First-principles data

With hybrid DFT (HSE06), we obtain for Tl2HfS3 (P21/m) a calculated E_gap of 1.40 eV.
With DFT (PBE), we obtain for Li5MnO3 (P21/m) a net magnetization of 0.00 μB/atom.
With r²SCAN with independent particles and G0W0's gap, at long wavelengths, we obtain for Na3PS2Se2 (#18) (gap: G0W0, wavelength: 365, thickness: 500) a long-wavelength refractive index (IPA) of 2.03 and an IPA birefringence Δn(0) in the static limit of 0.016.
Calculations on Dy2O2Te (I4/mmm) with r²SCAN+rVV10 (remark: 4f moments left out) yield a net magnetization of 0.00 μB/atom.